Calculated properties

tetragonal Sr₂MnCu₃As₄ in P4̄m2, #115, silicon dopant on an arsenic site (SiAs) (site 2 of 3), 1 in 16 / PBEsol (remark: not the ground state) / ΔE_sub: 0.3 eV
trigonal TiP₂O₆F₂ in P3̄m1, #164, 2D form, 3 layers / mTASK / effective mass of electrons: 1.14 mₑ
orthorhombic La₂Co₅B₄ in Fmmm, #69, rhodium dopant on a cobalt site (RhCo) (site 2 of 3), 1 in 15 / r²SCAN / unit-cell edge length a: 5.189 Å / unit-cell parameter b: 9.625 Å / lattice parameter c: 10.67 Å / mean dopant–neighbour distance over the 4 closest atoms: 2.128 Å / relative change in volume per atom: 1.231 %
tetragonal Ta₅Te₄ in I4/m, #87 / LDA (remark: doubtful: it includes the strain energy of another functional's geometry) / heat of formation: -0.2 eV per atom
Co3Si in P63/mmc, Ga substituting for Si, 1 in 6 / PBEsol+SOC / density of states within about 0.4 eV of the Fermi energy: 1.365 states/eV per atom / M_tot per cell: 18.64 μB / largest local spin magnetic moment μ_spin: 1.085 μB / largest magnitude of the atomic orbital moment μL: 0.048 μB
monoclinic LiBa₂ReN₄ in P2₁/m, #11, tungsten dopant on a rhenium site (WRe), 1 in 4 / SevenNet-0+D3(BJ) (machine-learned potential) / ΔE_sub: -0.4 eV
monoclinic MgMoF₆ in C2/m, #12, 2D form, 1 layer / LDA / work function φ: 6.1 eV
TaS2 in Cm / OFR2 / density of states within about 0.4 eV of the Fermi energy: 0.519 states/eV per atom
orthorhombic YZrZn in Cmcm, #63 / HSE06 / density of states within about 0.4 eV of the Fermi energy: 0.629 states/eV per atom
BeZnTe2 in Pna21, (010) surface, 4.1 Å film / HSE12 / E_vac − E_CBM: 2.7 eV
trigonal Nb₄MoCN₄ in P3m1, #156, tantalum dopant on a niobium site (TaNb) (site 2 of 4), 1 in 16 / HSE06 / density of states within about 0.4 eV of the Fermi energy: 0.111 states/eV per atom
hexagonal Sn₆GeO₈ in P6₃mc, #186, neutral oxygen vacancy (VO) (site 4 of 4), 30-atom cell, from the pure elements / MACE-MPA-0 (machine-learned potential) / defect formation enthalpy ΔHf: 3.7 eV
trigonal RbScHgBr₆ in P312, #149, (112̄0) slab, 14.1 Å film / r²SCAN+D3(BJ) / specific surface energy: 0.2 J m⁻²
orthorhombic SnClBr in Pnma, #62 / DD-r²SCANH / calculated maximum gap around the Fermi energy: 4.008 eV / calculated E_LUMO − E_HOMO: 4.008 eV
cubic CoMg₄ in Pm3̄m, #221 / r²SCAN / bulk modulus B: 45 GPa
La2Hf3O9 in I23 / vdW-DF-cx (remark: doubtful: it includes the strain energy of another functional's geometry) / heat of formation: -3.6 eV per atom
tetragonal CrAl in P4/nmm, #129, neutral hydrogen interstitial (Hᵢ), 32-atom cell / LAK / density of states within about 0.4 eV of the Fermi energy: 0.421 states/eV per atom
LiCuIn2Se4 in I-42m, neutral In vacancy, 32-atom cell, from the pure elements / MS-B86bl (remark: doubtful: it includes the strain energy of another functional's geometry) / defect formation enthalpy ΔHf: 3.4 eV
monoclinic ordered In₀.₇₅Al₀.₂₅Sb in C2, #5, neutral aluminum-on-antimony antisite (AlSb) (next to 2 Al and 2 In), 48-atom cell, from the pure elements / PET-OMat-S (machine-learned potential) / defect formation enthalpy ΔHf: 1.7 eV
orthorhombic Zr₃FeN in Cmcm, #63, gallium dopant on an iron site (GaFe), 1 in 6 / GAM / density of states within about 0.4 eV of the Fermi energy: 0.779 states/eV per atom
trigonal Al₆N₅P in P31m, #157 / HSE06 / calculated maximum gap around the Fermi energy: 4.413 eV / calculated E_LUMO − E_HOMO: 4.413 eV
hexagonal Mg₂Cu₃P in P6₃/mmc, #194, arsenic dopant on a phosphorus site (AsP), 1 in 6 / PBEsol / ΔE_sub: 0.4 eV
orthorhombic ordered Ba₀.₅Sr₀.₅AuAs₀.₅P₀.₅ in C222₁, #20 / HSE06 / cell volume per atom: 26 Å^3/atom
orthorhombic TiNbMoCo in Imm2, #44, (010) slab, 6.4 Å film / PBEsol / density of states within about 0.2 eV of the Fermi energy: 1.319 states/eV per atom
Hg2Zn3S2Te3 in Imm2, (010) surface, 8.5 Å film / HSE06 / ionization potential (IP): 5.2 eV
tetragonal ZrNb₂Mo in P4/mmm, #123, (110) slab, 6.8 Å film / HSE06 (remark: doubtful: it includes the strain energy of another functional's geometry) / specific surface energy: 2.2 J m⁻²
tetragonal ordered LaNiGe₀.₅Si₀.₅ in P4mm, #99, gallium dopant on a silicon site (GaSi), 1 in 4 / PET-MAD-S 1.6 (machine-learned potential) / ΔE_sub: 0.5 eV
triclinic ZnVO₃ in P1̄, #2, (001) slab, 15.0 Å film / r²SCAN+rVV10 / largest local spin magnetic moment μ_spin: 0.803 μB
Ag2Hg6BiSbO12 in R-3 / SevenNet-l3i5+D3(BJ) (machine-learned potential) / G_Hill: 20.01 GPa / Hill-averaged Young's modulus: 53.44 GPa / Γ-point frequency of the computational cell's topmost phonon branch: 616.3 1/cm / Hill-averaged Poisson ratio: 0.336 / polycrystalline longitudinal sound velocity: 2.965 km/s / transverse elastic wave velocity in the polycrystal: 1.474 km/s
orthorhombic ordered Hf₀.₅Zr₀.₅IrW in Imm2, #44 / MS-B86bl / density of states within about 0.4 eV of the Fermi energy: 0.851 states/eV per atom
L12 Fe₃Ni, (111) slab, 4.0 Å film / PET-OMat-S (machine-learned potential) / specific surface energy: 2.2 J m⁻²
orthorhombic K₈Au₄P₂BiSb in Imm2, #44 / HSE06 / heat of formation: -0.5 eV per atom